Computed values

We ran GGA-PBEsol on Sr2Zn2Al [Immm] and found that its ρ(300 K) is 38.1 μΩ-cm.

We ran HSE on rhombohedral CdNiC2O6 [R-3] (under biaxial strain of +1% in the (0001) plane) (remark: without LO-TO splitting) and found that its top zone-centre optical mode is 1453 cm⁻¹.

When tetragonal Zn4IrCu [I4/mmm] is calculated with HSE (remark: without LO-TO splitting), the top zone-centre optical mode is 269 cm⁻¹.

We ran r²SCAN on trigonal Pt2Zn2Ga [P-3m1] and found that its ρ(300 K) is 13.5 μΩ-cm.

When triclinic SnPbCl2I2 [P-1] is calculated with HLE17, the average electron effective mass is 0.58 m0.

When Ga2NAs [R3m] (at 12 GPa) is calculated with r²SCAN, the density of electronic states g(E) within roughly 0.2 eV on either side of the Fermi level is 0.101 states/eV per atom, the c-axis Drude plasma frequency is 1.702 eV, the product of resistivity and electron mean free path, averaged over directions is 51.40 10⁻¹⁶ Ω m², the ρλ perpendicular to the c-axis is 41.75 10⁻¹⁶ Ω m² and the c-axis resistivity scaling figure of merit (ρ0λ) is 95.59 10⁻¹⁶ Ω m².

When rhombohedral ordered Mg0.25Hg0.25Zn0.5Te [R3m] is calculated with r2SCAN0+SOC, the calculated lowest direct bandgap is 1.845 eV.

We ran LDA on tetragonal Cd4Cl3FAt4 [I-42m] and found that its heat of formation is -0.83 eV/atom.

When tetragonal Ti3Cu [I4/mmm] is calculated with HSE (remark: doubtful: it includes the strain energy of another functional's geometry), the heat of formation is 0.11 eV/atom.

We ran r²SCAN on monoclinic Li2PtO3 [C2/m] (ε_[100] = +0.75%, uniaxial) and found that its volume per atom is 9.3 A^3/atom.

When rhombohedral MgAcGeBr [R-3m] (0.5 GPa) is calculated with r2SCAN+D3(BJ), the volumetric change is -1.771 %.

We ran GGA-PBEsol on tetragonal YSc2InN [P4/mmm] and found that its volume per atom is 18.7 A^3/atom.